Q: What does HSE06 give for cesium trifluoromethoxide (CsCOF₃) (P2₁/c)?
A: The cell parameter a is 6.052 angstrom, the b is 7.912 angstrom and the c lattice constant is 9.606 angstrom.

Q: What does HSE06 give for the (11-20) face of BaMoO₆Sb (P312) (10.8 Å film) (remark: doubtful: the cells may differ in a second way, such as a distortion that only some of them made, so their differences needn't come from the stated change)?
A: The calculated band gap is 2.9 eV.

Q: What does r2SCAN+rVV10 give for a Ga dopant on a Si site (Ga_Si) in AlCo₂Si₂ (P-3m1) (1 in 18)?
A: The D(E) averaged from about 0.4 eV below to about 0.4 eV above EF is 0.359 states/eV per atom.

Q: What does r2SCAN+rVV10 give for a Co dopant on a Cr site (Co_Cr) (site 2 of 2) in Cr₂O₈SrY (I-4m2) (1 in 6)?
A: The D(E) averaged from about 0.4 eV below to about 0.4 eV above EF is 0.342 states/eV per atom, the spin polarization near the Fermi level is 49.07 %, the M_tot per cell is 5.934 Bohr magnetons and the largest local magnetic moment (spin contribution) is 3.065 Bohr magnetons.

Task: estimate the HSE06 result for a neutral Y vacancy (V_Y) (next to 3 As and 3 Bi) in As₂Bi₃SbY₆ (P-1) (36-atom cell).
Answer: D(E) averaged from about 0.4 eV below to about 0.4 eV above EF 0.212 states/eV per atom

Q: What does PBEsol+D3(BJ) give for the (11-20) surface of SrCaNI (R-3m) (3.9 Å film) (remark: doubtful: it includes the strain energy of another functional's geometry)?
A: The surface energy σ is 0.7 J m⁻².

Q: What does r2SCAN give for MnNi₄Pd₄ (I4/mmm)?
A: The net magnetization is 0.9 μ_B/atom.

Q: What does r2SCAN+rVV10 give for MoNb₂ (I4/mmm)?
A: The D(E) averaged from about 0.2 eV below to about 0.2 eV above EF is 0.896 states/eV per atom and the average vF is 5.336 10⁵ m/s.

Task: estimate the HISS result for a neutral Ca vacancy (V_Ca) (next to 10 Al and 3 Pd) in Al₄Ca₂CuPd (Amm2) (32-atom cell).
Answer: D(E) averaged from about 0.4 eV below to about 0.4 eV above EF 0.324 states/eV per atom

Q: What does vdW-DF2 give for the (010) face of Al₂In₃P₃Sb₂ (Cm) (8.4 Å film)?
A: The electron affinity χ is 4.2 eV.

Q: What does HSE06 give for a neutral Ta vacancy (14-fold site) in TiTa (P4/mmm) (32-atom cell, Ti-rich) (remark: doubtful: it includes the strain energy of another functional's geometry)?
A: The formation energy is 1.7 eV.

Task: estimate the PBEsol+DMFT result for a neutral Co vacancy (V_Co) in CoIrW₆ (Pm-3) (32-atom cell).
Answer: largest screened d-shell local moment in the paramagnetic phase 0.421 Bohr magnetons and max. instantaneous d moment 1.560 Bohr magnetons

Q: What does r2SCAN give for Al₆Co₃Cu₂Ir₃ (Pm)?
A: The net magnetization is 0.4 μ_B/atom.

Task: estimate the r2SCAN result for Mn5Si3-type Si₃Zr₅ (P6₃/mcm).
Answer: D(E) averaged from about 0.4 eV below to about 0.4 eV above EF 0.484 states/eV per atom

Q: What does MACE-MPA-0 (machine-learned potential) give for the (100) face of AlIn₄N₅ (I-4m2) (5.1 Å film) (remark: doubtful: the cells may differ in a second way, such as a distortion that only some of them made, so their differences needn't come from the stated change)?
A: The surface energy σ is 1.5 J m⁻².

Q: What does HLE16 give for orthorhombic mercuric oxide?
A: The calculated largest energy gap near the Fermi level is 1.420 eV and the calculated E_LUMO − E_HOMO is 1.420 eV.
Experiment gives HgO (Pnma) a band gap of 2.15 eV (300 K).

Task: estimate the AM05 result for a Ge dopant on an In site (Ge_In) (site 3 of 4) in AsIn₇P₆ (Imm2) (1 in 14) (remark: doubtful: it includes the strain energy of another functional's geometry).
Answer: substitution energy 1.0 eV

Task: estimate the HISS+SOC result for Mo₄YZr (F-43m).
Answer: D(E) averaged from about 0.4 eV below to about 0.4 eV above EF 0.726 states/eV per atom

Q: What does N12 give for the (010) surface of Zr4Co (Ibam) (18.9 Å film)?
A: The work function is 3.2 eV.

Q: What does SevenNet-l3i5 (machine-learned potential) give for Ca₄GePt₄Si₃ (R3)?
A: The E_form is -1.0 eV atom⁻¹.

Q: What does r2SCAN give for NbO₈ScTaY (P2)?
A: The E_form is -3.5 eV atom⁻¹.

Q: What does LDA give for the (100) face of Ni₃Sb (I4/mmm) (5.5 Å film) (remark: doubtful: it includes the strain energy of another functional's geometry)?
A: The surface energy σ is 2.1 J m⁻².

Q: What does M06-SX give for Bi₃O₅ (P-1)?
A: The calculated largest energy gap near the Fermi level is 2.685 eV and the calculated E_LUMO − E_HOMO is 2.685 eV.

Task: estimate the r2SCAN+D3(BJ) result for a two-dimensional crystal of GaInSSe (Cm) (2 layers) (remark: doubtful).
Answer: ionization potential 5.7 eV

Task: estimate the HSE06 result for the (11-20) face of Sn₂Ta (P6₂22) (8.9 Å film).
Answer: D(E) averaged from about 0.2 eV below to about 0.2 eV above EF 0.404 states/eV per atom

Q: What does PBEsol+DMFT give for a neutral O vacancy (V_O) (next to 3 Cu and 1 Mg) in Cu₂MgO₄ (Imma) (28-atom cell)?
A: The largest screened d-shell local moment in the paramagnetic phase is 0.836 Bohr magnetons and the max. instantaneous d moment is 1.007 Bohr magnetons.

Task: estimate the LAK result for the (100) face of Ge₂Si₅ (C2/m) (15.7 Å film, hydrogen-capped).
Answer: electron affinity χ 3.4 eV

Q: What does PBEsol give for the (110) surface of CoPtNi3 (I4mm) (3.6 Å film)?
A: The D(E) averaged from about 0.2 eV below to about 0.2 eV above EF is 1.574 states/eV per atom, the spin polarization near the Fermi level is -62.90 % and the largest local magnetic moment (spin contribution) is 1.946 Bohr magnetons.

Q: What does HSE06 give for Cs₄NiO₄ (C2/m)?
A: The calculated band gap is 1.5 eV.

Q: What does DSH give for AsCdHK₂ (P2₁/m)?
A: The calculated largest energy gap near the Fermi level is 2.151 eV and the calculated E_LUMO − E_HOMO is 2.151 eV.

Q: What does PBEsol give for the (110) surface of Pt2PdCu3 (P4/mmm) (5.8 Å film)?
A: The surface energy σ is 2.1 J m⁻².

Q: What does HSE06 give for a neutral Co vacancy (site 2 of 3) in RuCo7Si8 (R3) (32-atom cell, from the pure elements) (remark: doubtful: it includes the strain energy of another functional's geometry)?
A: The formation energy is 0.8 eV.